Calculated properties

## a-InGaZnO4 (low density, 5.53 g/cc), O atom (bonded to 3 In and 1 Zn; 3.68 Å from the defect) at an O vacancy (charge +2; the missing O was bonded to 3 In and 1 Ga; nearest metals Ga at 2.1 Å, In at 2.4 Å, In at 2.4 Å, In at 2.6 Å and In at 3.1 Å)
HSE06 on r2SCAN geometries results
remark: such values missed their lab check; a learned potential made the glass
¹⁷O quadrupole coupling C_Q (eQV_zz/h): -1.03 MHz

## amorphous In-Ga-Zn-O (In:Ga:Zn = 5:1:6), O atom (bonded to 3 In and 1 Zn; 3.45 Å from the defect) at an O vacancy (charge 0; the missing O was bonded to 1 In, 1 Ga and 2 Zn; nearest metals Ga at 1.5 Å, In at 2.0 Å, Zn at 2.1 Å, Zn at 2.8 Å and Zn at 2.9 Å)
LAK on r2SCAN geometries results
remark: such values missed their lab check; a learned potential made the glass
¹⁷O quadrupole coupling C_Q (eQV_zz/h): 2.50 MHz

## amorphous Ga2O3, O atom (bonded to 3 Ga at 1.86 to 1.91 Å), quenched structure 3, no defects
r²SCAN results
remark: such values missed their lab check; a learned potential made the glass
¹⁷O quadrupole coupling C_Q (eQV_zz/h): 6.40 MHz
quadrupolar asymmetry parameter ηQ: 0.17

## amorphous In-Ga-Zn-O (In:Ga:Zn = 2:2:1), O atom (bonded to 1 In and 2 Ga; 2.76 Å from the defect) at interstitial H (charge -1; as H on metal; nearest metals In at 1.9 Å, In at 2.0 Å, In at 2.8 Å, In at 3.1 Å and In at 3.4 Å)
LAK on r2SCAN geometries results
remark: such values missed their lab check; a learned potential made the glass; usually not the lowest form at this charge
¹⁷O quadrupole coupling C_Q (eQV_zz/h): 4.54 MHz

## amorphous indium gallium oxide with an atomic In:Ga ratio of 2:1, O atom (bonded to 4 In at 2.06 to 2.34 Å), quenched structure 1, no defects
LAK on r2SCAN geometries results
remark: such values missed their lab check; a learned potential made the glass
¹⁷O quadrupole coupling C_Q (eQV_zz/h): -1.85 MHz

## amorphous In-Ga-Zn-O (In:Ga:Zn = 2:1:2), O atom (bonded to 3 In and 1 Ga; 3.31 Å from the defect) at an O vacancy (charge 0; the missing O was bonded to 1 In and 2 Ga; nearest metals Ga at 1.6 Å, Ga at 1.6 Å, In at 2.7 Å, Ga at 3.2 Å and Zn at 3.3 Å)
HSE06 on r2SCAN geometries results
remark: such values missed their lab check; a learned potential made the glass
¹⁷O quadrupole coupling C_Q (eQV_zz/h): -3.64 MHz

## amorphous In-Ga-Zn-O (In:Ga:Zn = 3:2:1), O atom (bonded to 4 In; 3.91 Å from the defect) at an O vacancy (charge 0; the missing O was bonded to 2 In and 2 Ga; nearest metals In at 2.1 Å, In at 2.1 Å, Ga at 2.1 Å, Ga at 2.4 Å and In at 3.5 Å)
LAK on r2SCAN geometries results
remark: such values missed their lab check; a learned potential made the glass
¹⁷O quadrupole coupling C_Q (eQV_zz/h): 1.88 MHz

## amorphous In-Ga-Zn-O (In:Ga:Zn = 3:1:2), O atom (bonded to 3 In and 1 Zn; 3.11 Å from the defect) at an O vacancy holding one H (charge -1; as H on metal; the missing O was bonded to 2 In and 2 Zn; nearest metals In at 1.3 Å, In at 1.7 Å, In at 2.8 Å, Zn at 3.8 Å and Ga at 3.8 Å)
r²SCAN results
remark: such values missed their lab check; a learned potential made the glass; metals trap two of the electrons, and in HSE06 such forms are almost never as stable as charge +1; the sign means little, as η is near 1
¹⁷O quadrupole coupling C_Q (eQV_zz/h): 1.73 MHz
quadrupolar asymmetry parameter ηQ: 0.95

## amorphous gallium zinc oxide with an atomic Ga:Zn ratio of 1:2, O atom (bonded to 1 Ga and 3 Zn; 3.15 Å from the defect) at an O vacancy holding one H (charge +1; as H on metal; the missing O was bonded to 2 Ga and 2 Zn; nearest metals Ga at 1.7 Å, Zn at 2.5 Å, Zn at 2.7 Å, Zn at 3.4 Å and Ga at 3.6 Å)
r²SCAN results
remark: such values missed their lab check; a learned potential made the glass; includes a lasting rearrangement of the glass
¹⁷O quadrupole coupling C_Q (eQV_zz/h): 2.46 MHz
quadrupolar asymmetry parameter ηQ: 0.67

## amorphous In-Ga-Zn-O (In:Ga:Zn = 5:1:3), O atom (bonded to 2 In and 2 Zn; 2.77 Å from the defect) at an O vacancy holding one H (charge -1; as H on metal; the missing O was bonded to 3 In and 1 Zn; nearest metals In at 1.7 Å, Zn at 2.1 Å, In at 2.5 Å, In at 2.6 Å and In at 3.4 Å)
r²SCAN results
remark: such values missed their lab check; a learned potential made the glass; it may ionize in a larger cell; metals trap two of the electrons, and in HSE06 such forms are almost never as stable as charge +1
¹⁷O quadrupole coupling C_Q (eQV_zz/h): -3.55 MHz
quadrupolar asymmetry parameter ηQ: 0.72

## amorphous In-Ga-Zn oxide (In:Ga:Zn = 1:1:2), O atom (bonded to 1 In and 3 Zn; 3.15 Å from the defect) at an O vacancy holding one H (charge +1; as H on metal; the missing O was bonded to 1 In, 1 Ga and 2 Zn; nearest metals Zn at 2.0 Å, Zn at 2.0 Å, In at 2.2 Å, Ga at 2.5 Å and Zn at 3.4 Å)
r²SCAN results
remark: such values missed their lab check; a learned potential made the glass
¹⁷O quadrupole coupling C_Q (eQV_zz/h): 4.06 MHz
quadrupolar asymmetry parameter ηQ: 0.19

## amorphous In-Ga oxide (In:Ga = 1:1), O atom (bonded to 1 In and 2 Ga at 1.84 to 2.17 Å), defect-free, quenched sample 3
r²SCAN results
remark: such values missed their lab check; a learned potential made the glass
¹⁷O quadrupole coupling C_Q (eQV_zz/h): 4.37 MHz
quadrupolar asymmetry parameter ηQ: 0.28